Calculated properties

rev-vdW-DF2 predicts that splitting of chemisorbed MoOI₄ into adsorbed MoOI₃ and an iodine adatom on Si-terminated Mo₃Si(110) (remark: this method missed its lab check) has an E_TS − E_IS, with the adsorbed reactant as initial state of 0.12 eV and an apparent activation energy relative to the gas-phase reactant of -4.16 eV.